HISS+SOC predicts that Cu$_4$C$_4$N$_4$Se$_3$S (R3m, #160) (remark: doubtful: it includes the strain energy of another functional's geometry) has a formation energy referenced to the R3m phases of CuCNS and CuCNSe of 1.278 meV/atom.